{"compound": "TiSnTaS6", "space_group": "R3", "method": "rVV10", "density of electronic states g(E) within roughly 0.2 eV on either side of the Fermi level [states/eV per atom]": 0.223, "polycrystalline shear modulus in the Voigt-Reuss-Hill approximation [GPa]": 22.48, "Young's modulus E in the Hill approximation [GPa]": 55.97, "second-order elastic constant C11 [GPa]": 117.7, "second-order elastic constant C12 [GPa]": 32.61, "second-order elastic constant C13 [GPa]": 10.88}
{"compound": "cubic nickel germanide", "space_group": "P2_13, no. 198", "system": "+2% [111] uniaxial strain", "method": "TPSS", "remark": "doubtful: the average over energy may be far from the value at the Fermi level itself, and can even change the other way", "density of electronic states g(E) within roughly 0.2 eV on either side of the Fermi level [states/eV per atom]": 0.415}
{"compound": "tetragonal Nb-W compound Nb4W", "space_group": "I4/m, no. 87", "method": "DFT-PBEsol", "density of electronic states g(E) within roughly 0.2 eV on either side of the Fermi level [states/eV per atom]": 1.137}
{"compound": "orthorhombic Ir-Co-Pt-Al compound Ir2Co3PtAl2", "space_group": "Pmmm, no. 47", "system": "(001) plane strained biaxially by +1%", "method": "DFT (r2SCAN)", "density of electronic states g(E) within roughly 0.2 eV on either side of the Fermi level [states/eV per atom]": 0.466, "DOS spin polarization near EF [%]": -43.31, "largest on-site spin moment [μ_B]": 1.968, "E_strain [meV/atom]": 2.054, "mean in-plane stress σ∥ (positive = tensile) [GPa]": 2.484}